compound & case & functional & remark & result \\
\hline
Cu(100) surface carrying 15.8 adsorbed bromine atoms per nm², with no termination before adsorption & reaction 1/2 Br2(g) → Br(surface), 1.01 nm² cell & RPBE//r2SCAN+rVV10 & r2SCAN+rVV10 missed its lab check; a rebuilt layer, which a real surface needn't reach & mean energy change of the reaction on going from zero to this coverage -0.79 eV; average reaction energy from 11.8 per nm² to this coverage -0.28 eV \\
amorphous HfO$_{2}$ after Cl-for-OH substitution at 6.7 nm⁻², from an initial OH coverage of 6.7 nm⁻² & reaction OH(surface) + 1/2 Cl2(g) → Cl(surface) + 1/2 O2(g) + 1/2 H2(g), 1.20 nm² cell & r2SCAN+rVV10 & not checked against measurements; a rebuilt layer, which a real surface needn't reach; one patch of a glass that a learned potential made & mean energy change of the reaction on going from zero to this coverage 1.44 eV \\
Al(111) surface carrying 1.2 adsorbed sulfur atoms per nm², with no termination before adsorption & reaction 1/2 S2(g) → S(surface), 0.83 nm² cell & rev-vdW-DF2//r2SCAN+rVV10 & r2SCAN+rVV10 missed its lab check & mean energy change of the reaction on going from zero to this coverage -2.60 eV \\
Si(111), each top Si atom capped by one H, after adsorption of 5.2 HF nm⁻² & reaction HF(g) → HF(surface, split or whole), 1.15 nm² cell & r2SCAN+rVV10 & this method missed its lab check on metals; a rebuilt layer, which a real surface needn't reach & mean energy change of the reaction on going from zero to this coverage -1.08 eV; average reaction energy from 3.5 per nm² to this coverage -1.01 eV \\
initially bare Si0.5Ge0.5(100), with buckled dimers (p(2×2)), after adsorbing 6.5 HF per nm² & reaction HF(g) → HF(surface, split or whole), 1.23 nm² cell & HSE06//r2SCAN+rVV10 & r2SCAN+rVV10 missed its lab check on metals; a rebuilt layer, which a real surface needn't reach; one random arrangement of the alloy & mean energy change of the reaction on going from zero to this coverage -1.91 eV; average reaction energy from 4.9 per nm² to this coverage -1.11 eV \\